According to r2SCAN meta-GGA, substitutional F at the O site in amorphous InGaZnO4 (O site with d(O–Ga) = 2.02 Å and d(O–In) = 2.11, 2.16, 2.29 Å in the defect-free cell) (remark: a learned potential made the glass; not checked against measurements; one site in one model) has a Fermi level, counted upwards from the conduction band minimum, at which the ion takes two electrons and parts into a neutral O vacancy and a distant ion (charge +1) of 0.83 eV.

At the r2SCAN meta-GGA level, substitutional Cl at the O site in amorphous Ga2O3 (site-averaged value) (remark: a learned potential made the glass; not checked against measurements) shows a Fermi level, counted upwards from the conduction band minimum, at which the ion takes two electrons and parts into a neutral O vacancy and a distant ion (charge +1) of -0.17 eV.